Simulation summary

- VW2CN2 (C2): HSE06 hybrid DFT lowest zone-centre optic mode frequency (negative when imaginary) 224.4 cm^-1
- ordered CaAl0.5Ga0.5SbO5 (C2): DFT (PBEsol) V/N 12.6 A^3/atom
- gamma-TiAl (P4/mmm): DFT (PBEsol) V/N 15.8 A^3/atom
- KNa2H2F (Amm2): MS0 enthalpy of formation -1.09 eV atom⁻¹
- LiO2 (P21/c): HSE06 hybrid DFT calculated energy band gap 2.08 eV
- CsRbLi2BrCl3 (Cm): rSCAN (remark: doubtful) harmonic average of the effective mass of holes over crystal directions 2.120 mₑ
- Sr3GeO5 (P-43m): r2SCAN+D3(BJ)-ATM V/N 16.4 A^3/atom
- PbZn3Se4 (R3m): HISS+SOC calculated direct band gap 1.912 eV, harmonic average of the effective mass of holes over crystal directions 0.466 mₑ